ωB97X-D3(BJ) gives gaseous AlCl3(OH2)⁺ (doublet, cation of: aquatrichloroaluminium) a zero-point energy of 0.820 eV, a lowest harmonic wavenumber of 75 cm-1 and a highest harmonic wavenumber of 3828 cm-1. DFT-LDA predicts that a stack of two identically oriented MoSe₂ monolayers gliding from the AbA BcB to the AbA CaC arrangement (ε_biaxial = +4%, registry given bottom first, anions in caps) (remark: not checked against measurements) has an energy of a shear domain wall (Frenkel-Kontorova model) of 0.982 eV/nm, an energy of a tensile domain wall (Frenkel-Kontorova model) of 1.581 eV/nm and a width of a tensile domain wall (Frenkel-Kontorova model) of 4.65 nm. DFT-LDA gives Ga-doped wurtzite Al₀.₆₇Sc₀.₃₃N with Ga on 8.33% of cation sites ((0001) growth plane, 0% biaxial strain, disorder represented by a single quasi-random Al₂₈Sc₁₆Ga₄N₄₈ supercell) (remark: the same calculation in r2SCAN+rVV10 missed its lab check) an electromechanical coupling kt² of 24.6 %. HSE06 + one-dimensional multiphonon theory gives the Fe interstitial in 4H-silicon carbide (spin magnetic moments of 3 and 2 μB in charge states +1 and 0, respectively, metastable in charge state 0) (remark: other routes probably dominate; depends on where the coupling is taken; such values missed their lab check badly, and real capture can be far faster) a direct multiphonon capture cross-section at 300 K (electron capture at charge +1) of 1e-18 cm², a direct multiphonon capture cross-section at 150 K (electron capture at charge +1) of 1.4e-18 cm², a direct multiphonon capture cross-section at 450 K (electron capture at charge +1) of 1.1e-18 cm², a direct multiphonon capture coefficient at 300 K (electron capture at charge +1) of 2e-11 cm³/s and an activation energy of the capture cross-section near 300 K (electron capture at charge +1) of 0.00 eV. r²SCAN with HSE06 band edges gives Ni on the B site in zincblende boron arsenide (chemical potentials referenced to the elemental phases) (remark: not checked against measurements) a formation energy with Fermi level in mid gap of 1.95 eV and a most stable charge with Fermi level in mid gap of -1 e. r²SCAN on HSE06 geometries gives the H-vacancy pair (Hᵢ–V_Ga) in zincblende gallium arsenide [F4̄3m] (charge 0, spin 1, about Cs symmetry, nucleus: As with 3 Ga at 2.44 to 2.47 Å, 3.68 Å from the atom with the most spin) (remark: the ground state is unsure; rough, as it's sensitive to the k-mesh) a quadrupole coupling eQVzz/h of ⁷⁵As of 32.3 MHz. HSE06+rVV10 on r²SCAN+rVV10 geometries gives isolated Sb atom on a suspended pristine 1H-MoTe₂ monolayer (remark: not checked against measurements) a barrier to pass through the sheet from where it lands of 2.40 eV. r²SCAN+rVV10 gives single Cd atom on a pristine graphene monolayer without a substrate (adatom at its adsorption site, supercell with 72 sheet atoms) a work function (on the atom's side) of 4.36 eV. ωB97X-D3(BJ) gives gaseous PBr3⁻ (doublet, anion of: phosphorus tribromide) a shortest P-Br distance (center to ligand) of 2.229 Å, a longest P-Br distance (center to ligand) of 2.501 Å, a smallest Br-P-Br angle of 93 degrees and a largest Br-P-Br angle of 160 degrees. r2SCAN meta-GGA gives a pair of substitutional aluminum (replacing rhodium) and interstitial oxygen atoms in rhodium (Rh) [Fm3̄m] (3.22 Å pair in a 108-site cell, 2 host atoms common to both first shells, O–Rh coordination number 4) a shortest O-Rh distance of 1.91 Å. CCSD(T)//ωB97X-D3(BJ) predicts that the AlF₂ + F⁻ channel of DEA to gaseous AlF₃ (remark: not checked against measurements) has a thermochemical threshold energy at 0 K of 3.35 eV. rev-vdW-DF2 gives Al(C2H5)3 adsorbed on Al-terminated θ-CuAl2(001) precovered with 15.7 Al per nm² (in-plane cell area 1.46 nm²) a net Bader charge on the adsorbate of -0.29 e, a work function change on adsorption of -0.26 eV and a highest harmonic wavenumber of the adsorbate of 3010 cm-1.